monoclinic HfO2 in P21/c, Sc_Hf–N_O pair, charge +1, spin 1/2, on the O site with 3 Hf at a mean 2.08 Å, about C1 symmetry, nucleus: Hf with 6 O at 2.05 to 2.24 Å and 1 N at 2.22 Å, 2.22 Å from the atom with the most spin
functional: PBEsol on HSE06 geometries
net spin within the atom's Voronoi cell: -0.002 electrons

zincblende Si0.5Ge0.5 in F-43m, substitutional vanadium on the Si site, an ordered alloy, charge -1, spin 1, about Td symmetry, nucleus: Si with 4 Ge at 2.39 to 2.40 Å, 7.87 Å from the atom with the most spin, mean of 12 alike
functional: PBEsol on HSE06 geometries
net spin within the atom's Voronoi cell: -0.002 electrons